Calculated properties

compound  symmetry  system  functional  remark  result
c-Si  -  Te_Si-Oᵢ pair, net charge +1, electron spin 1/2, roughly Cs local symmetry  HSE06  probably depends on the cell's size  total net spin on oxygen atoms 0.00 electrons; total net spin on silicon atoms 0.98 electrons; total net spin on tellurium atoms 0.02 electrons
H2O adsorbed on Si-terminated Mo3Si(110) precovered with 17.7 O per nm²  -  1.35 nm² cell  rev-vdW-DF2  the surface itself rearranges; the layer rearranges into a lower form than its reference; the layer has a lower arrangement that the search missed; may include a further rebuilding of the surface  total net Bader charge summed over the adsorbate atoms 0.02 e; ΔΦ_ads -0.49 eV; top harmonic vibrational frequency of the adsorbed species 3591 cm^-1
the second transition state in the aqueous cleavage of the Si-O bond of Si-OH at a corner of the cage Si4O6, whose other corners bear H (a cluster model of SiO2) by HF2⁻  -  3 further explicit waters, etchant at 1 mol/L, associative path; at this point: Si-F forms and 3 H transfers  ωB97M-V/SMD//B3LYP-D4  -  Si-O Wiberg bond order (bond to the leaving group) 0.62; IAO charge on the central Si atom 1.86 e; leaving O atom charge (IAO) -0.87 e; Si-F WBO (bond being formed) 0.21
a bilayer of GaSe-type Ga2SSe (S-Ga-Ga-Se from the bottom) on GaSe in AbbA AccA stacking  -  sites lettered from the bottom, anions in capitals, strained to a common lattice  HSE06-D3(BJ) on r2SCAN+rVV10 geometries  not checked against measurements; sensitive to the layer spacing, which this method didn't relax  E − E(AbbA BaaB) 97.68 meV per unit cell
Fe_4 cluster on α-cristobalite SiO₂(101) with 4.9 single silanols per nm²  -  most favorable adsorption geometry found, cluster unreacted with the surface  PBEsol  the same calculation in r2SCAN+rVV10 missed its lab check; may include a change of the surface itself; rests on an intact structure that is metastable against reacting with the surface  average adatom–adatom binding energy per atom of the cluster, isolated-adatom reference (positive = attractive) 2.10 eV; single-atom removal energy, referenced to an isolated adatom on the surface 3.40 eV; energy per atom relative to the bulk metal 2.79 eV; per-atom atomization energy of the supported cluster, to free atoms and the bare surface 2.86 eV; fragmentation energy into adsorbed clusters of 2 and 2 atoms 3.20 eV
(1̄11) facet of monoclinic HfO₂ hydroxylated to 2.3 terminal and 2.3 bridging OH sites per nm²  -  band of the O-Si stretch of SiH bonded to Hf and two O (one mode per cell) at the reacting site after the step O-H* + SiH3(NSi2H6) → O-SiH3* + disilazane, cell area 1.3 nm²  rev-vdW-DF2  not checked against measurements; the product may have lower forms  IR band intensity per simulation cell (electric field along the surface normal) 40 km/mol
aqueous conversion of [TeO(C3H3O4)2(OH)3]⁻ (octahedral, singlet, ligand bound by 2 carboxyl O, protonated at carboxyl O ×2) to [Te(C3H2O4)(C3H3O4)(OH)4]⁻ (octahedral, singlet, ligand bound by 2 carboxyl O, protonated at carboxyl O)  -  balanced by liquid water; ligand, in any protonation state: malonate  ωB97M-V/SMD//B3LYP-D4 with no outer waters  not checked against measurements  Gibbs energy change under standard-state conditions at 25 °C 11.6 kJ/mol
H_i in a-In-Si-Zn-O (In:Si:Zn = 3:1:2)  -  number of atoms: 145, sample index: 4  HSE06  a learned potential made the glass; not checked against measurements; the RPA puts such levels lower in energy  energy below the CB edge at which the formation energies of the most stable +1 site and the most stable -1 site cross (hydride only for charge -1) -0.69 eV; trap depth below EC of the (+1/-1) level, with the energetically preferred site taken for each charge -0.48 eV
Ge (Fd-3m) with Be on 3.12% of the Ge sites (1.4×10²¹ cm⁻³)  -  periodic array of neutral dopants, at the undoped r2SCAN lattice, no spin-orbit coupling, conduction band edge taken at L  LAK on r2SCAN geometries  the same calculation in HSE06 missed its lab check  calculated doped-minus-undoped band gap difference using the host-like band edges -0.074 eV
reaction Rh(hfac)(CO)2* + O* → Rh(CO)2* + CF3C(O)2CHC(CF3)O* on Rh(211) precovered with 5.6 O per nm²  -  1.78 nm² cell, hfac: hexafluoroacetylacetonate  rev-vdW-DF2  the barrier may be too low, as DFT didn't follow the whole path; DFT didn't follow the whole path  Rh–O distance in the transition state, breaking bond 2.16 Å; forming C-O bond distance at the TS 2.07 Å; transition-state imaginary-mode wavenumber with immobile slab atoms, sign dropped 194 cm^-1; net adsorbate charge at the transition state from Bader analysis -1.28 e; ZPE correction to the forward barrier -0.05 eV
clean AlN(112̄0) surface  -  reaction B(C2H5)3(g) → B(C2H5)2* + C2H5* (dissociative adsorption; B(C2H5)2 goes to the N atom and C2H5 to the Al atom) at two bonded surface atoms (bare Al and bare N), 1.07 nm² supercell  r2SCAN+rVV10  -  final-state B–N bond length (new bond) 1.43 Å; final-state C–Al bond length (new bond) 1.98 Å
octafluorocyclobutane adsorbed on hydroxylated bixbyite Y2O3(111), with 3.1 bridging OH per nm²  -  molecular adsorbate, areal density 0.52 nm⁻²  ωB97M-V//r2SCAN+rVV10  not checked against measurements  E_slab+ads − E_slab − E_ads,free -0.58 eV
interstitial H near the interface of Si3N4 on GaN(1-100)  -  0.8 Å into the amorphous Si3N4 from interface 2, bonded to 1 N at charge +1, bonded to 1 Ga + 1 Si at charge -1  HSE06  one site in one model; this method missed its lab check  effective correlation energy U (negative for negative-U behavior), charge state 0 -3.42 eV
RuAl  Pm3̄m  vacancy-assisted La migration, Al-site substitutional–vacancy pair, vacancy also on the Al site  RPBE on r2SCAN geometries  the same calculation in r2SCAN missed its lab check; a structure wasn't relaxed in its final electronic state; an upper bound; the vacancy wasn't relaxed in its final electronic state  activation energy of diffusion at a fixed vacancy concentration 2.52 eV
a free-standing (010) film of 6 cation layers cut from brookite (Pbca) TiO2  -  indexed on a 9.2 × 5.4 × 5.1 Å cell, with 2 HF taken up on each face per 47 Å² cell  r2SCAN+rVV10  not checked against measurements; sensitive to the arrangement of H  eff. coordination no., cation layer 1 from the higher-vacuum-level side 5.0; eff. coordination no., cation layer 2 from the higher-vacuum-level side 5.6; eff. coordination no., cation layer 3 from the higher-vacuum-level side 5.8; eff. coordination no., cation layer 4 from the higher-vacuum-level side 5.8; eff. coordination no., cation layer 5 from the higher-vacuum-level side 5.6; eff. coordination no., cation layer 6 from the higher-vacuum-level side 5.0
surface reaction of adsorbed ScCl₃ with adsorbed H, giving adsorbed ScCl₂ and HCl, on the mixed Sc/Si-terminated (010) face of ScSi with axes ordered c < a < b  -  -  rev-vdW-DF2  this method missed its lab check; freeing the products takes more than this barrier; the path's real top is probably higher; only an estimate, as no saddle converged; a reactant or product has no intact minimum  activation energy Ea (reference: reactants adsorbed separately) 3.13 eV